Simulation summary

1. Sb-doped 2H-WS2 (P63/mmc, 6.25% of S sites substituted, 2.3×10²¹ cm⁻³), layered bulk, neutral dopants in a periodic supercell, undoped r2SCAN+rVV10 lattice parameters, without SOC: TASK on r2SCAN+rVV10 geometries (remark: not checked against measurements; its carriers are neither clearly free nor bound) share of the conduction band edge on Sb 2.9 %, spin splitting of the conduction band edge (minority minus majority) 0.028 eV